Within transition-state theory on ωB97M(2)//PBE0-D3(BJ), the gas-phase reaction TiBr4 + SiH4 → TiHBr3 + SiH3Br (remark: not checked against measurements) is found to have a log10 of the rate per molecule in s⁻¹ under 100 Pa of the co-reactant (200 °C) of -10.8, a log10 of the rate per molecule in s⁻¹ under 100 Pa of the co-reactant (300 °C) of -8.3 and a log10 of the rate per molecule in s⁻¹ under 100 Pa of the co-reactant (400 °C) of -6.5. Within r²SCAN, rhombohedral Ga$_7$Rb (R$\bar{3}$m) (crystal structure from r2SCAN) is found to have a product ρλ of resistivity and mean free path (constant mean free path, along a) of 35.5 ×10⁻¹⁶ Ω m², a product ρλ of resistivity and mean free path (constant mean free path, along c) of 237 ×10⁻¹⁶ Ω m² and a product ρλ of resistivity and mean free path (constant mean free path, from the conductivity's mean over directions) of 49.5 ×10⁻¹⁶ Ω m². the self-trapped-hole peroxide state (q = +2) in low-density amorphous InGaZnO$_4$ (ρ = 4.75 g/cm³) (within a few Å of a VBM O site, initial bond lengths: O–Zn 1.91 and 1.98 Å, O–In 2.06 Å) was studied in r²SCAN (remark: a learned potential made the glass; not checked against measurements, and a related check on crystals missed; a single hole may be bound too weakly; one site in one model; the holes would rather be in the valence band), where its effective correlation energy U equals 0.48 eV. Within HSE06 on r²SCAN+rVV10 geometries, wurtzite GaN with Er on 33.3% of the cation sites (stress-free, one quasi-random Ga32Er16N48 cell, lowest unconstrained path found for polarization reversal in 48 formula units) (remark: 4f levels left out) is found to have a calculated band gap (at the transition state) of 2.69 eV. the splitting of CH$_2$NH* into CH$_2$* and NH* on the TaSi$_2$(10$\bar{1}$2) surface with silicon as the outermost layer was studied in harmonic transition-state theory on rev-vdW-DF2 (remark: this method missed its lab check on barriers; the surface itself rearranges), where its log10 of the forward rate constant in s⁻¹ (200 °C) equals 3.8, its log10 of the forward rate constant in s⁻¹ (300 °C) equals 5.5, its log10 of the forward rate constant in s⁻¹ (400 °C) equals 6.7, its log10 of the backward rate constant in s⁻¹ (300 °C, per site at unit coverages) equals -4.0 and its log10 of the reaction probability per collision from the gas (300 °C) equals 0.0. Within r²SCAN, Al on La's site in hexagonal La2O3 (P-3m1) (charge 0, C3 but nearly C3v symmetry, atom: the defect's Al, with 4 O as neighbours) is found to have a single-atom (Einstein) wavenumber (stiffest axis, with all other atoms held) of 507 cm-1, a single-atom (Einstein) wavenumber (middle axis, with all other atoms held) of 504 cm-1 and a single-atom (Einstein) wavenumber (softest axis, with all other atoms held) of 450 cm-1. Within r²SCAN + Boltzmann transport with electron-phonon scattering, rhombohedral CClLa$_2$ (R$\bar{3}$m) (remark: this method missed its lab check on Hall coefficients for a constant mean free path; so anisotropic that a polycrystal's value can lie far from the mean) is found to have an ordinary weak-field Hall coefficient at 295 K (negative if electron-like) (field along a) of -5.00 ×10⁻¹⁰ m³/C, an ordinary weak-field Hall coefficient at 295 K (negative if electron-like) (field along c) of -4.25 ×10⁻¹⁰ m³/C, an ordinary weak-field Hall coefficient at 295 K (negative if electron-like) (averaged over directions) of -4.75 ×10⁻¹⁰ m³/C and a phonon-limited Hall mobility at 295 K (from the means over directions) of 10 cm²/(V s). A Cl atom (bonded to Al, and to Mo of the surface) of intact adsorbed AlCl3 on clean Mo(110) (adsorbed at an areal density of 0.89/nm²) was studied in r²SCAN ΔSCF on r²SCAN+rVV10 geometries (remark: not checked against measurements; at best metastable, as a reacted form is lower), where its core-level Cl 2p3/2 binding-energy shift (relative to Cl bonded to Al in gaseous AlCl3, after adding the adsorbate-free surface's work function) equals -2.86 eV, its initial-state part of the Cl 2p3/2 shift (relative to Cl bonded to Al in gaseous AlCl3, after adding the adsorbate-free surface's work function) equals 0.15 eV and its final-state (screening) part of the Cl 2p3/2 shift (relative to Cl bonded to Al in gaseous AlCl3, after adding the adsorbate-free surface's work function) equals -3.01 eV. An O atom (bonded to 2 In and 2 Zn at 1.92 to 2.34 Å) in non-crystalline In–Ga–Zn oxide with [In]:[Ga]:[Zn] = 5:1:3 (defect-free, melt-quenched sample 1) was studied in HSE06 on r²SCAN geometries (remark: such values missed their lab check; a learned potential made the glass), where its quadrupole coupling C_Q of ¹⁷O equals -3.47 MHz. The reaction O-HfBr3* + H2O → O-HfBr2(OH)* + HBr (co-reactant's ligand exchange; following O-H* + HfBr4 → O-HfBr3* + HBr; the grafted Hf is bonded to one O and one OH of the surface) on silanol-terminated SiO$_2$(101) in the α-cristobalite structure, α$_{OH}$ = 4.9 OH/nm² (single silanols only) (slab model with a 1.63 nm² lateral cell) was studied in transition-state theory on r²SCAN+rVV10 (remark: this method missed its lab check on barriers; the products lie above the transition state), where its log10 of the rate of crossing the barrier in s⁻¹ (from the gas at 1 Torr, per free site, 200 °C) equals 3.4, its log10 of the rate of crossing the barrier in s⁻¹ (from the gas at 1 Torr, per free site, 300 °C) equals 3.4, its log10 of the rate of crossing the barrier in s⁻¹ (from the gas at 1 Torr, per free site, 400 °C) equals 3.4, its log10 of the rate constant of crossing the barrier in s⁻¹ (from the adsorbed state, 100 °C) equals 1.3, its log10 of the rate constant of crossing the barrier in s⁻¹ (from the adsorbed state, 200 °C) equals 4.1 and its log10 of the rate constant of crossing the barrier in s⁻¹ (from the adsorbed state, 300 °C) equals 5.8. Within a collision-limit estimate on ωB97M(2)//PBE0-D3(BJ) with Lindemann falloff, the gas-phase reaction Al(iPr-amd)(C2H5)2 → Al(iPr-amd)(C2H5) + C2H5 (iPr-amd: N,N'-diisopropylacetamidinate) (remark: not checked against measurements) is found to have a log10 of an upper bound on the rate constant in s⁻¹ (300 °C, in 100 Pa of N2) of -11.1. polar o-Hf$_{0.5}$Zr$_{0.5}$O$_2$ with 6.25% of the cations replaced by Al and 1.56% of the O sites left vacant as compensation ((001) thin film, in-plane biaxial strain +2%, one Hf$_{15}$Zr$_{15}$Al$_2$O$_{63}$ quasirandom supercell, homogeneous ferroelectric switching along the Pbcm path in which O²⁻ penetrates the cation planes) was studied in PBEsol (remark: not checked against measurements), where its switching barrier equals 163.7 meV per formula unit, its energy of the reversed state relative to the start, with the dopants left in place equals 8.6 meV per formula unit and its spontaneous polarization (half the charge switched along c) equals 74.7 μC/cm².